Ni5Zn2GeB2 (P4/mbm)
functional: r²SCAN
electrons per atom (filled shells, Ge 4p): 3.3
band centre from the Fermi level (filled shells, Ge 4p): -4.77 eV
electrons per atom (filled shells, B 2p): 2.9
band centre from the Fermi level (filled shells, B 2p): -5.08 eV

Sc2Zn2Ga (C2/m)
functional: r²SCAN
states at the Fermi level per eV per atom of its element (Sc 3d): 1.37
states at the Fermi level per eV per atom of its element (Zn 3d): 0.019
states at the Fermi level per eV per atom of its element (Ga 4s): 0.013
states at the Fermi level per eV per atom of its element (Ga 4p): 0.29

ordered Ba0.5Sr0.5RuGe (P4mm)
functional: r²SCAN
reflectance (450 nm): 37 %
reflectance (550 nm): 38 %
reflectance (633 nm): 41 %
reflectance (650 nm): 40 %

C5H10N2S5 (P-1)
functional: r²SCAN+rVV10 shifted to the HSE06 gap
refractive index at 589 nm (nearly perpendicular to the ac plane): 1.73
refractive index at 589 nm (at 8° from a): 1.99
refractive index at 589 nm (at 4° from c): 2.27

Co3Ni5 (Pmm2)
functional: r²SCAN
magnetisation: 1.25 T
spin polarisation at Fermi level: -76 %

ZrVNi (Imma)
functional: r²SCAN
quadrupole coupling size (V): 2.77 MHz
highest NQR line (V): 0.533 MHz
field gradient Vzz (Ni): -2.38 ×10²¹ V/m²
field gradient's asymmetry (Ni): 0.85
quadrupole coupling size (Ni): 9.32 MHz
highest NQR line (Ni): 5.19 MHz

LiCu2UCl8 (P-1)
functional: r²SCAN+U
volume: 25.1 Å³ per atom

CrF4 (I41md)
functional: r²SCAN+U
energy of formation: -2.60 eV per atom
experiment: CrF4 (phase not stated): formation enthalpy = -1199.5 kJ/mol (298 K)